We ran hybrid DFT (HSE06) on Hf-site Ca complexed with Hf-site Zr in m-hafnium dioxide (charge -1, spin 1/2, about C1 symmetry, nucleus: O with 1 O at 2.13 Å and 4 Hf at 2.21 to 2.34 Å, 2.13 Å from the atom with the most spin) (remark: this charge is never the stable one) and found that its isotropic hyperfine parameter a for ¹⁷O is -70.9 MHz, its anisotropic ¹⁷O hyperfine coupling constant b (A∥ = a + 2b) is -57.2 MHz, its e²qQ/h for ¹⁷O is -5.59 MHz, its asymmetry parameter η is 0.06, its integrated spin magnetization in the atom's Voronoi volume is 0.348 electrons and its s-orbital spin population in the atom's PAW sphere is 0.011 electrons. When O-site Cl complexed with H at an interstitial site in monoclinic zirconium oxide (charge -1, spin 1/2, on the O site with 3 Zr at a mean 2.09 Å, about C1 symmetry, nucleus: O with 4 Zr at 2.12 to 2.27 Å, 2.12 Å from the atom with the most spin) is calculated with r2SCAN on HSE06 geometries (remark: in a test radical the isotropic part was over 25% off the all-electron value), the isotropic hyperfine parameter a for ¹⁷O is -2.40 MHz and the anisotropic ¹⁷O hyperfine coupling constant b (A∥ = a + 2b) is -5.70 MHz. When Al-site Ge complexed with Al-site Si in α-aluminium oxide (space group No. 167) (charge -1, spin 1/2, about C3 symmetry, nucleus: O with 3 Al at 1.80 to 1.87 Å and 1 Ge at 2.04 Å, 2.04 Å from the atom with the most spin, mean of 3 alike) is calculated with PBEsol on HSE06 geometries (remark: this charge is never the stable one), the isotropic hyperfine parameter a for ¹⁷O is 5.15 MHz, the anisotropic ¹⁷O hyperfine coupling constant b (A∥ = a + 2b) is -3.60 MHz, the e²qQ/h for ¹⁷O is -2.15 MHz and the integrated spin magnetization in the atom's Voronoi volume is 0.026 electrons.